First-principles data

amorphous In-Zn oxide (In:Zn = 1:3), Zn atom (bonded to 4 O at 1.91 to 1.97 Å), defect-free, quenched sample 7 / r2SCAN with semicore states (remark: such values missed their lab check; a learned potential made the glass) / ⁶⁷Zn NMR quadrupolar coupling parameter C_Q: -14.9 MHz
periclase (MgO), Ga–Sc defect pair (Ga<sub>Mg</sub>–Sc<sub>Mg</sub>), charge -1, spin 1/2, about C2v symmetry, nucleus: O with 4 Mg at 1.89 to 2.14 Å and 1 Sc at 2.15 Å, 2.15 Å from the atom with the most spin, mean of 2 alike / r2SCAN on HSE06 geometries / nuclear quadrupole coupling constant of ¹⁷O: 1.90 MHz / atomic spin population (Voronoi partitioning): 0.033 electrons
hydroxylated α-Al<sub>2</sub>O<sub>3</sub>(0001) surface with 15.3 bridging OH groups per nm², band of the O-H stretch of weakly hydrogen-bonded OH bonded to two Al (one mode per cell) at the reacting site after the step O-H* + Hf(MeCp)2Me(OMe) → O-Hf(MeCp)2(OMe)* + CH4, simulation cell of 1.4 nm² / rev-vdW-DF2 (remark: the product may have lower forms) / mean bond distance of the stretching bonds: 0.972 Å
Ru(acac)2(CO)2 adsorbed on Ru(10-15) precovered with 5.9 CO per nm², 1.69 nm² cell, acac: acetylacetonate / rev-vdW-DF2 (remark: this method missed its lab check on clean surfaces) / adsorption energy ΔE<sub>ads</sub> (exothermic negative): -2.85 eV
solid C15H30N3O6Sb (SMILES CCN(CC)C(=O)[O][Sb]([O]C(=O)N(CC)CC)[O]C(=O)N(CC)CC), molecular crystal, space group R-3, 2 formula units per primitive cell / r2SCAN-D4//rev-vdW-DF2 (remark: the same calculation in rev-vdW-DF2 missed its lab check on differences between like compounds) / latent heat of sublimation at 298 K: 165.7 kJ mol⁻¹
amorphous Ga-Zn oxide (Ga:Zn = 5:1), O atom (bonded to 3 Ga; 2.49 Å from the defect) at interstitial H (charge -1; as a hydroxyl; nearest metals Zn at 2.5 Å, Ga at 2.5 Å, Ga at 2.5 Å, Ga at 2.6 Å and Ga at 2.8 Å) / LAK on r2SCAN geometries (remark: such values missed their lab check; a learned potential made the glass; metals trap two of the electrons; includes a lasting rearrangement of the glass) / ¹⁷O C_Q: 3.60 MHz
Ga3AlP4 (space group P-43m), Co on Al's site, an ordered alloy / r2SCAN / QTAIM charge of the Co atom with the defect in the +1 charge state: 0.42 e / QTAIM charge of the Co atom with the defect in the 0 charge state: 0.52 e / QTAIM charge of the Co atom with the defect in the -1 charge state: 0.59 e / QTAIM charge of the Co atom with the defect in the -2 charge state: 0.41 e
bare Ir(111), ordered monolayer of the carboxylic acid C3H6O2 (R-COOH → RCOO* + ½ H2, R = ethyl), 4.49 molecules per nm², 2 per cell / BEEF-vdW on rev-vdW-DF2 geometries (remark: this kind of calculation missed its lab check; such changes were mostly too negative) / Φ<sub>coated</sub> − Φ<sub>uncoated</sub>: -1.98 eV